Calculated properties

Cs2CeCl8 (C2/m); r2SCAN+rVV10; hole effective mass at 14° from the normal to the bc plane 4.0 m_0; effective mass of holes in the b direction 14 m_0; mh at 14° to [001] 18 m_0
monoclinic RbKPbO3 (C2/c); DFT-r2SCAN; out-of-plane hole effective mass (⊥ ab) 2.1 m_0; m*h,a 11 m_0; effective mass of holes in the b direction 17 m_0
trigonal KCoNpCl6 (P312); r2SCAN+U+rVV10; basal-plane hole effective mass 27 m_0
triclinic C22H4F8O2 (P-1); r2SCAN+rVV10; hole mass 4° off the a-axis 4.3 m_0; hole effective mass at 5° from the normal to the ac plane 18 m_0
C5H13KN2O9P2 (P-1); r2SCAN+rVV10; hole mass 2° off the a-axis 2.7 m_0; valence-band hole effective mass at an angle of 4° to the reciprocal axis c* 27 m_0
rhombohedral Rb3Bi3SnS8 (R-3m); r2SCAN+rVV10; basal-plane hole effective mass 1.3 m_0; m*h,∥c 8.0 m_0
monoclinic Ag2MgP2S6 (C2/c); r2SCAN+rVV10; hole effective mass at 4° from the normal to the bc plane 0.84 m_0; effective mass of holes in the b direction 1.3 m_0; mh at 4° to [001] 4.8 m_0
monoclinic TlCr4VS8 (Cm); DFT-r2SCAN; effective mass of holes in the b direction 1.7 m_0; mh* at 24° from [101] 22 m_0
RbNa2B6O10Br (Pnma); DFT-r2SCAN; effective mass of holes in the b direction 16 m_0; m*h,a 37 m_0
SrZnZr2N4 (Cmcm); DFT-r2SCAN; m*h,a 1.0 m_0; m*h,∥c 1.2 m_0; effective mass of holes in the b direction 3.4 m_0
monoclinic Cd2P3I (C2/c); DFT-r2SCAN; valence-band hole effective mass at an angle of 7° to the reciprocal axis c* 0.44 m_0; hole mass 7° off the a-axis 0.81 m_0; effective mass of holes in the b direction 1.3 m_0
rhombohedral YAsO3 (R-3); r2SCAN+rVV10; basal-plane hole effective mass 6.7 m_0; m*h,∥c 8.7 m_0
tetragonal CaBe2N2 (I4/mcm); DFT-r2SCAN; basal-plane hole effective mass 1.8 m_0; m*h,∥c 8.0 m_0
monoclinic Mn2VO4 (Cm); r2SCAN+U; hole effective mass at 4° from the normal to the bc plane 2.9 m_0; mh at 4° to [001] 4.5 m_0; effective mass of holes in the b direction 7.5 m_0
orthorhombic ordered CsBr0.25Cl0.75 (Cmmm); r2SCAN+rVV10; m*h,∥c 4.1 m_0; effective mass of holes in the b direction 5.7 m_0; m*h,a 5.9 m_0
monoclinic CoMnBr4 (C2/m); r2SCAN+U+rVV10; effective mass of holes in the b direction 1.4 m_0; m*h,∥c 2.8 m_0
monoclinic CsCoCrCl6 (C2); r2SCAN+U+rVV10; hole mass 5° off the a-axis 5.9 m_0; effective mass of holes in the b direction 9.1 m_0; valence-band hole effective mass at an angle of 5° to the reciprocal axis c* 25 m_0
monoclinic Cs2SbHCl6 (Cm); r2SCAN+rVV10; mh at 2° to [001] 0.82 m_0; hole effective mass at 2° from the normal to the bc plane 2.0 m_0; effective mass of holes in the b direction 9.4 m_0
monoclinic K2NHS2O7 (P21/c); DFT-r2SCAN; effective mass of holes in the b direction 7.0 m_0; m*h,∥c 15 m_0
tetragonal SrTe2 (I4/mcm); r2SCAN+rVV10; basal-plane hole effective mass 0.27 m_0; m*h,∥c 1.6 m_0
trigonal FrVMo2O8 (P-3m1); r2SCAN+U; basal-plane hole effective mass 3.8 m_0
tetragonal Ti3Ni4Bi2Sb2 (I-42m); DFT-r2SCAN; basal-plane hole effective mass 0.55 m_0
CrVO4 (Imma); r2SCAN+U; m*h,a 1.6 m_0; m*h,∥c 1.6 m_0; effective mass of holes in the b direction 1.8 m_0
monoclinic C6H12Cl2CuN4O4 (P21/c); r2SCAN+rVV10; m*h,a 6.3 m_0